{"formula": "chopinite magnesium phosphate", "case": "neutral phosphorus-site vacancy (V_P), at the P-rich extreme", "xc": "DFT (r2SCAN)", "defect formation energy [eV]": 12.86}
{"formula": "CdP2", "sg": "Pna21", "case": "(100) surface, ending in Cd over P", "xc": "DFT (r2SCAN)", "surface energy [J/m²]": 0.49}
{"formula": "defect chalcopyrite Al2CdTe4", "case": "cadmium-on-aluminum antisite defect (Cd_Al), 2c lattice site at (0, 0.5, 0.25) in reduced coordinates", "xc": "r2SCAN+rVV10 with HSE06 band edges", "remark": "further charges may be stable", "unpaired electrons (charge 0)": 1, "unpaired electrons (charge -1)": 0.00}
{"formula": "orthorhombic CuHfInS4", "sg": "Imma, orthorhombic", "case": "tin-on-indium substitution (Sn_In), growth conditions giving the lowest defect formation energy", "xc": "r2SCAN with HSE06 band edges", "formation energy with Fermi level at valence band top (charge +1) [eV]": -0.89, "formation energy with Fermi level at valence band top (charge 0) [eV]": 0.39, "formation energy with Fermi level at valence band top (charge -1) [eV]": 1.67}
{"formula": "orthorhombic molybdenum trioxide", "sg": "Pna21, orthorhombic", "xc": "r2SCAN with HSE06 band edges", "n type limit below conduction band [eV]": -0.51}
{"formula": "monoclinic N6ScY5", "sg": "C2/m, monoclinic", "case": "zirconium-on-yttrium substitution (Zr_Y), at (x, y, z) = (0, 0.34, 0), Wyckoff 4g", "xc": "r2SCAN with HSE06 band edges", "remark": "Its formation energy is below zero at every Fermi level, so either the crystal takes up this defect in bulk, or a competing phase that would limit it isn't listed", "transition level above valence band (+1/0) [eV]": 1.07, "transition level below conduction band (+1/0) [eV]": 0.00}
{"formula": "RbHoSe2", "sg": "R-3m", "case": "(0001) surface, ending in half a plane of Rb over Se", "xc": "r2SCAN+rVV10", "remark": "The ionisation energy lies outside the usual range, so it may be wrong", "tensile surface stress averaged over directions [N/m]": 0.0}
{"formula": "orthorhombic BiMg5Y6(011) surface", "sg": "Immm, orthorhombic", "case": "terminated by half a plane of Bi over Y", "xc": "DFT (r2SCAN)", "surface energy [J/m²]": 1.04}